DFT results

[HSE06+D3] HfZrTiS₆ [Cm, no. 8]: lattice parameter a = 13.42 Å, lattice parameter b = 3.561 Å, lattice parameter c = 8.581 Å, calculated density = 4.314 g/cm³, mean nearest-neighbour (NN) spacing = 2.471 Å, lattice angle β of the conventional cell = 106.8 degrees
[GGA-PBEsol] La₈Si₇Ge [Cm, no. 8]: ΔH_f = -0.78 eV per atom